{"compound": "B₄BaS₇", "space_group": "Pmn2₁, #31", "method": "HSE", "ε_∞": 5.67, "refr. index": 2.38, "n_max − n_min": 0.032, "below-gap reflectance": 0.167, "high-frequency polarizability α_∞ [Å³ per formula unit]": 29.2}
{"compound": "Sr3Sn2As4", "space_group": "P21/c", "method": "r²SCAN and r²SCAN+rVV10", "ε_∞": 9.81, "vibrational part of the static dielectric constant": 6.50, "refr. index": 3.13, "n_max − n_min": 0.206, "below-gap reflectance": 0.266, "high-frequency polarizability α_∞ [Å³ per formula unit]": 47.2}
{"compound": "S₃Sn₂Te", "space_group": "C2/m, #12", "method": "r²SCAN and r²SCAN+rVV10", "ε_∞": 8.74, "vibrational part of the static dielectric constant": 7.21, "refr. index": 2.96, "n_max − n_min": 0.390, "below-gap reflectance": 0.244, "high-frequency polarizability α_∞ [Å³ per formula unit]": 26.5}
{"compound": "MoN₃Y", "space_group": "C2/c, #15", "method": "r²SCAN", "ε_∞": 7.18, "vibrational part of the static dielectric constant": 10.3, "refr. index": 2.68, "n_max − n_min": 0.230, "below-gap reflectance": 0.208, "high-frequency polarizability α_∞ [Å³ per formula unit]": 12.0}
{"compound": "CFK₃O₃", "space_group": "R-3c, #167", "method": "HSE", "ε_∞": 2.15, "refr. index": 1.47, "n_max − n_min": 0.084, "below-gap reflectance": 0.036, "high-frequency polarizability α_∞ [Å³ per formula unit]": 8.48}
{"compound": "K₃V₅O₁₄ (potassium pentavanadate)", "space_group": "P31m, #157", "method": "HSE", "ε_∞": 3.75, "refr. index": 1.94, "n_max − n_min": 0.408, "below-gap reflectance": 0.102, "high-frequency polarizability α_∞ [Å³ per formula unit]": 37.4}
{"compound": "S₂TeY₂", "space_group": "Immm, #71", "method": "r²SCAN and r²SCAN+rVV10", "ε_∞": 6.15, "vibrational part of the static dielectric constant": 7.09, "refr. index": 2.48, "n_max − n_min": 0.302, "below-gap reflectance": 0.181, "high-frequency polarizability α_∞ [Å³ per formula unit]": 22.5}
{"compound": "Ba2Ca2As2O", "space_group": "I4/mmm", "method": "r²SCAN and r²SCAN+rVV10", "ε_∞": 7.45, "vibrational part of the static dielectric constant": 12.9, "refr. index": 2.73, "n_max − n_min": 0.260, "below-gap reflectance": 0.215, "high-frequency polarizability α_∞ [Å³ per formula unit]": 30.3}
{"compound": "GeO", "space_group": "P212121", "experimental value": "GeO (amorphous): refractive index = 1.78", "method": "r²SCAN", "ε_∞": 6.38, "vibrational part of the static dielectric constant": 7.12, "refr. index": 2.52, "n_max − n_min": 0.356, "below-gap reflectance": 0.187, "high-frequency polarizability α_∞ [Å³ per formula unit]": 4.73}
{"compound": "Ag₃O₈PdSc₃", "space_group": "C2/m, #12", "method": "r²SCAN", "ε_∞": 5.52, "vibrational part of the static dielectric constant": 6.70, "refr. index": 2.35, "n_max − n_min": 0.181, "below-gap reflectance": 0.162, "high-frequency polarizability α_∞ [Å³ per formula unit]": 30.6}
{"compound": "F₆Ni₃O₆Sb₄", "space_group": "I-43m, #217", "method": "HSE", "ε_∞": 3.46, "refr. index": 1.86, "n_max − n_min": 0.000, "below-gap reflectance": 0.090, "high-frequency polarizability α_∞ [Å³ per formula unit]": 28.6}
{"compound": "γ-indium(III) selenide", "experimental value": "In2Se3 (phase not stated): electronic permittivity = 9.53", "method": "r²SCAN and r²SCAN+rVV10", "ε_∞": 6.80, "vibrational part of the static dielectric constant": 5.79, "refr. index": 2.61, "n_max − n_min": 0.031, "below-gap reflectance": 0.199, "high-frequency polarizability α_∞ [Å³ per formula unit]": 22.7}
{"compound": "BaGe₆N₈", "space_group": "Imm2, #44", "method": "HSE", "ε_∞": 4.87, "refr. index": 2.21, "n_max − n_min": 0.055, "below-gap reflectance": 0.142, "high-frequency polarizability α_∞ [Å³ per formula unit]": 27.9}
{"compound": "Y2SiO4S", "space_group": "Pbcm", "method": "r²SCAN", "ε_∞": 4.28, "vibrational part of the static dielectric constant": 11.5, "refr. index": 2.07, "n_max − n_min": 0.039, "below-gap reflectance": 0.121, "high-frequency polarizability α_∞ [Å³ per formula unit]": 13.9}
{"compound": "AuKNa₂O₂", "space_group": "Pnnm, #58", "method": "r²SCAN", "ε_∞": 3.38, "vibrational part of the static dielectric constant": 5.28, "refr. index": 1.84, "n_max − n_min": 0.067, "below-gap reflectance": 0.087, "high-frequency polarizability α_∞ [Å³ per formula unit]": 11.3}
{"compound": "BaCa(BO₃)F (BCBF)", "space_group": "Cm, #8", "method": "HSE", "ε_∞": 2.71, "refr. index": 1.65, "n_max − n_min": 0.047, "below-gap reflectance": 0.060, "high-frequency polarizability α_∞ [Å³ per formula unit]": 8.88}